Computed values

Cs2ZrAs2O6 [P-3m1]; DFT (r2SCAN); hole mass (in the ab plane): 2.5 m_e; hole mass (along c): 1.6 m_e